Simulation summary

Task: estimate the hybrid DFT (HSE06) result for NaGaO₂ (R3m, no. 160).
Answer: calculated E_g^dir 4.966 eV